{"compound": "cubic Sn3C5", "space_group": "P-43m, cubic", "method": "MS1", "density of states within about 0.2 eV of the Fermi energy [states/eV per atom]": 0.203}
{"compound": "monoclinic Cu2Al2SeTe3", "space_group": "C2, monoclinic", "method": "DFT (LDA)", "directionally averaged hole effective mass (harmonic mean) [m_e]": 0.237}
{"compound": "α-O", "space_group": "C2/m, monoclinic", "system": "at 4.5 GPa", "method": "HSE06+D3(BJ)", "total magnetic moment per atom [Bohr magnetons per atom]": 1.0}
{"compound": "cubic MgLaScIn", "space_group": "F-43m, cubic", "method": "SG4", "E_form [eV per atom]": -0.3}
{"compound": "Rb2InBiI6", "space_group": "R-3", "system": "on the lattice of Cs2InBiI6", "method": "DFT-PBEsol", "remark": "doubtful", "static dielectric constant ε0": 19}
{"compound": "Zr2NbVN4", "space_group": "Pmm2", "method": "DFT (LDA)", "remark": "doubtful: it includes the strain energy of another functional's geometry", "E_form [eV per atom]": -1.9}
{"compound": "tetragonal Ti2WIn", "space_group": "P4/mmm, tetragonal", "method": "DFT-r2SCAN", "E_form [eV per atom]": -0.2}
{"compound": "monoclinic WRe2S2Se4", "space_group": "Cm, monoclinic", "method": "r2SCAN+D3(BJ)", "theoretical lowest direct bandgap [eV]": 0.505}